First-principles data

[DFT-r2SCAN] Cs₄KNaAt₆ (space group No. 12): excess enthalpy over a mechanical mixture of P3̄m1 Cs₂KAt₃ and P3̄m1 Cs₂NaAt₃ = 1.907 meV per atom
[r2SCAN-L] Ti₂Si (space group No. 140): formation energy per atom = -0.65 eV/atom
[GLLB-SC] Sr4Bi2O (space group I4mm): computed band-gap energy = 2.17 eV
[DFT-r2SCAN] ScInAlN₃ (space group No. 164): computed band-gap energy = 1.39 eV
[rVV10] ZrPt₂S₅Se (space group No. 8): bulk modulus K = 39 GPa
[r2SCAN+SOC] TiGaSi (space group No. 63), +2.4% biaxial strain in (001), no Poisson relaxation: DOS near EF (about ±0.2 eV) = 0.501 states/eV per atom, energy relative to the unstrained structure = 14.06 meV per atom, mean in-plane normal stress in the tension-positive convention = 5.973 GPa
[DFT-r2SCAN] SrCaAuP (space group No. 216): atomic volume = 24.7 Å³/atom
[DFT-PBEsol] LaCoSi (space group P4/nmm): net magnetic moment μ = 0.08 Bohr magnetons per atom